First-principles data

- As$_{2}$Se$_{3}$ (amorphous), reaction As-As + H2 → As-H + H-As of one molecule with one As-As bond, lowest found in a search over such bonds: r2SCAN on r2SCAN+rVV10 geometries (remark: barely checked against measurements; a learned potential made the glass; probably about 0.2 eV too low, to judge by coupled cluster on molecules) ΔE‡ (relative to the separated gas molecule and glass) 1.89 eV
- organosilicate glass (SiCOH) with CH2 as a quarter of its bridges (modelled as Si32C16O48H32), reaction Si-O + CH3OH → Si-OCH3 + H-O of one molecule with one Si-O bond, at one 1.62 Å bond picked as typical, with the attacked Si bonded to 3 O and 1 C, and the leaving O to 2 Si at an angle of 143° to the bond: r2SCAN+rVV10 (remark: barely checked against measurements; the glass is a bond-switching model; probably about 0.2 eV too low, to judge by coupled cluster on molecules; a higher saddle may lie on the way) ΔE‡ (relative to the separated gas molecule and glass) 1.68 eV, activation energy relative to the molecule's lowest-energy state next to the bond 2.28 eV
- clean GaAs(110) surface, reaction PH3(g) → PH2* + H* (dissociative adsorption; PH2 goes to the In atom and H to the As atom) at two bonded surface atoms (bare In and bare As), 1.35 nm² cell: HSE06-D3(BJ)//r2SCAN+rVV10 (remark: r2SCAN+rVV10 missed its lab check on barriers) apparent activation energy (TS relative to the separated reactants) 0.66 eV, energy barrier of the reverse step 1.26 eV
- β-Si$_{3}$N$_{4}$(0001) (OH: 6.0 nm⁻², NH: 6.0 nm⁻²), etch step (*N)2(*NH)Si(OH) + HF(g) + NH3(g) → (*N)2SiF(OH)···*NH2 + NH3(g) (HF adding across the Si-N back bond (to *NH), with NH3 as the proton's relay), 1.50 nm² cell: HSE06-D3(BJ)//r2SCAN+rVV10 (remark: r2SCAN+rVV10 missed its lab check on barriers; a higher saddle may lie on the way; a lower path may exist; the saddle covers only a later part of the step; the surface is metastable, as it has a lower form) E(TS) − E(separated reactants) 0.20 eV
- amorphous Si2N2O with 1.7 NH2, 3.4 OH and 3.4 NH per nm², etch step (*N)(*O)2SiF + HCl(g) → (*N)(*O)SiClF + *OH (HCl breaking the Si-O back bond), at the Si that starts bonded to F at 1.59, O at 1.62, O at 1.62 and N at 1.70 Å, whose 1.62 Å bond breaks, 1.18 nm² cell: r2SCAN+rVV10 (remark: this method missed its lab check on barriers; its edge-sharing tetrahedra may be unusually reactive; one patch of a glass that a learned potential made; one site of one small amorphous model; the surface is metastable, as it has a lower form) E(TS) − E(separated reactants) 0.57 eV, E$_{a}$ (reverse) 0.43 eV
- fluorinated ZnO(10$\bar{1}$0) in the wurtzite structure, 11.9×10¹⁴ F/cm², ligand transfer F* + CH3COCl → Cl* + CH3COF, which hands Cl to a top Zn atom (originally bonded to 4 F and 1 O), 1.34 nm² cell: ωB97M-V//r2SCAN+rVV10 (remark: r2SCAN+rVV10 missed its lab check on barriers; a higher saddle may lie on the way; the barrier may be largely the molecule's release from another site; the surface is metastable, as it has a lower form) energy of the transition state relative to the isolated reactants -0.54 eV, backward barrier from the adsorbed product state 0.62 eV
- ZrSiO$_{4}$ (amorphous), reaction Si-O + NH3 → Si-NH2 + H-O of one molecule with one Si-O bond, at one 1.64 Å bond picked as typical, with the attacked Si bonded to 4 O, and the leaving O to 2 Si at an angle of 120° to the bond: PBE0-D3(BJ) on r2SCAN+rVV10 geometries (remark: barely checked against measurements; a learned potential made the glass; other bonds change too; probably about 0.2 eV too low, to judge by coupled cluster on molecules; the search is unsure in glasses with a metal; the highest of 2 saddles) ΔE‡ (relative to the separated gas molecule and glass) 2.00 eV
- non-crystalline SiBCN with 8 atom % H (represented by Si$_{28}$B$_{24}$N$_{54}$C$_{8}$H$_{10}$), reaction Si-N + CH3OH → Si-OCH3 + H-N of one molecule with one Si-N bond, lowest found in a search over such bonds: r2SCAN on r2SCAN+rVV10 geometries (remark: barely checked against measurements; the glass is a bond-switching model; this glass's gap and easiest reactions may be those of defects; probably about 0.2 eV too low, to judge by coupled cluster on molecules) ΔE‡ (relative to the separated gas molecule and glass) -0.23 eV